LDA predicts that CsCl-type PdAl has a cell volume per atom of 13.8 Å³ per atom.

HSE06 gives tetragonal YGe2 (space group No. 141) a computed band gap of 0.00 eV. Measurements on it find a band gap of 0 eV (Cc (tetragonal), a metal, no gap).

RS-DDH predicts that monoclinic Ba2ZnHgO4 (space group No. 11) (2/2 SL) has a median optical transition energy of 10.02 eV.

PET-MAD-S 1.6 (machine-learned potential) gives trigonal CsAlAsH (space group No. 156) an elastic tensor component C44 of 23.54 GPa, a highest zone-center phonon frequency of the computed cell of 1702 cm-1, a Voigt-Reuss-Hill Poisson ratio ν_VRH of 0.241, a longitudinal sound velocity v_l (polycrystalline) of 4.060 km/s, a v_t (polycrystal) of 2.372 km/s and a Θ_D (elastic) of 269.3 K.

PBEsol0 gives NaCuMnTe2 (space group P3m1) a net magnetic moment μ of 1.00 μ_B/atom.

v2-sregTM gives tetragonal NbVFe (space group No. 123) (1/1 SL) (remark: doubtful) a net magnetic moment μ of 0.15 μ_B/atom.

HISS predicts that tetragonal MgMnSe2 (space group No. 123) (1/1 SL) (remark: not the ground state) has a maximum local spin moment of 4.718 μ_B.

vdW-DF-cx gives orthorhombic V2RuPt (space group No. 47) (3/3 SL) a computed band gap of 0.00 eV.

rVV10 predicts that hexagonal NbMoB4 (space group No. 191) (2/2 SL) has a DOS within ~0.4 eV of E_F of 0.432 states/eV per atom.

LDA predicts that an ultrathin sheet of PbZnSe2 (remark: doubtful) has an IP of 3.48 eV.

PBEsol gives In8BiSb (space group P-3m1) (2 + 2 superlattice) (remark: doubtful: differences from other cells or methods may come from unequal k-meshes, smearings or other settings) a DOS within ~0.4 eV of E_F of 0.455 states/eV per atom.

HISS gives orthorhombic Hf4ZrTiN2 (space group No. 65) (1/1 SL) a DOS within ~0.4 eV of E_F of 0.381 states/eV per atom.

MACE-MPA-0 (machine-learned potential) predicts that tetragonal Ti2CuAl2 (space group No. 107) has a bulk modulus B of 131 GPa.

HSE06+D3(BJ) predicts that a sheet of Ti2PSe2 (two layers, parallel, Se over P) has a DOS within ~0.2 eV of E_F of 0.324 states/eV per atom.

PET-OMAD-S (machine-learned potential) predicts that orthorhombic HfZrGa2Sn4 (space group No. 67) (2/2 SL) has a Voigt–Reuss–Hill shear modulus of 24.36 GPa, an isotropic Young's modulus in the Voigt–Reuss–Hill (VRH) scheme of 67.06 GPa, a Voigt-Reuss-Hill Poisson ratio ν_VRH of 0.377, a longitudinal sound velocity v_l (polycrystalline) of 3.732 km/s, a v_t (polycrystal) of 1.660 km/s and a Θ_D (elastic) of 202.9 K.

PET-OMat-S (machine-learned potential) predicts that tetragonal Fe2RuRhPt2 (space group No. 99) (2/2 SL) has a heat of formation of -0.06 eV/atom.

PBEsol gives tetragonal KRbCu2C4 (space group No. 123) (2/2 SL) a heat of formation of 0.37 eV/atom.

LDA predicts that an ultrathin sheet of CdBr2 (bilayer, parallel stacking, Br above subsurface Br) has an interlayer binding energy E_b of the two sheets of 0.120 J m-2.

PBEsol gives monoclinic Ba2SrMgSe2S2 (space group No. 6) (1/1 SL) a heat of formation of -1.82 eV/atom.

PET-OMat-S (machine-learned potential) gives orthorhombic Fe2CoAl2Ga2 (space group No. 35) (2/2 SL) a heat of formation of -0.26 eV/atom.

r2SCAN+D3(BJ)+SOC predicts that YSiGe (space group P6/mmm) (1 + 1 superlattice) has a DOS within ~0.4 eV of E_F of 0.454 states/eV per atom.

PBEsol predicts that tetragonal Ti2Co4IrPt (space group No. 123) (1/1 SL) has a crystallographic density D_x of 12.29 g/cm³, an average distance from each atom to its closest neighbor of 2.570 Å, a cell length a of 3.667 Å, a length of lattice vector c of 7.223 Å, an average distance from Pt to its 12 nearest neighbors of 2.585 Å and an average distance from Ir to its 12 nearest neighbors of 2.575 Å.

r²SCAN predicts that LaAg2AlPb (space group I4mm) (3 + 3 superlattice) has a crystallographic density D_x of 8.197 g/cm³, an average distance from each atom to its closest neighbor of 2.847 Å, a cell length a of 4.559 Å, a length of lattice vector c of 34.43 Å, an average distance from Al to its 5 nearest neighbors of 2.617 Å and an average distance from Pb to its 5 nearest neighbors of 2.854 Å.

HSE06 predicts that orthorhombic Ag2ScInS4 (space group No. 17) (2/2 SL) has a heat of formation of -0.91 eV/atom.

r²SCAN predicts that tetragonal Rh8CuNi (space group No. 129) (2/2 SL) has a crystallographic density D_x of 11.82 g/cm³, an average distance from each atom to its closest neighbor of 2.624 Å, a cell length a of 2.688 Å, a length of lattice vector c of 36.77 Å, an average distance from Ni to its 12 nearest neighbors of 2.601 Å and an average distance from Cu to its 12 nearest neighbors of 2.645 Å.

SevenNet-0 (machine-learned potential) gives Nb6AlSb (space group Pm-3) (1 + 1 superlattice) a heat of formation of -0.23 eV/atom.

r2SCAN+D3(BJ) gives orthorhombic InGaAsSb (space group No. 17) (remark: doubtful: it includes the strain energy of another functional's geometry) a heat of formation of -0.26 eV/atom.

r2SCAN+D3(BJ) gives rhombohedral NbVSe4 (space group No. 160) (2/2 SL) a DOS within ~0.4 eV of E_F of 0.454 states/eV per atom, a spin polarization ratio near the Fermi energy of 22.66 % and a maximum local spin moment of 1.306 μ_B.

PBEsol gives FeIr3 (space group Pm-3m) (remark: not the ground state; doubtful) a heat of formation of -0.02 eV/atom.

PBEsol+DMFT gives Fe3CuBi2Sb2Te4 (space group Pm) (1 + 1 superlattice) (remark: not the ground state) a max. long-lived d moment (PM state) of 2.755 μ_B and an instantaneous d-shell moment (maximum over sites) of 2.838 μ_B.

r2SCAN+D3(BJ) predicts that an ultrathin sheet of ZrSeHI (2L, parallel, top-layer Se over bottom-layer Zr) (remark: doubtful) has an IP of 3.18 eV.

PBEsol predicts that hexagonal NiMoAs2 (space group No. 194) has a computed band gap of 0.00 eV.